## HfSe₂ (0001)/XeF₂ (101) interface
r²SCAN+rVV10 with HSE06 band edges results
valence band lineup (film measured from the substrate): 2.65 eV
conduction band lineup (film measured from the substrate): -0.23 eV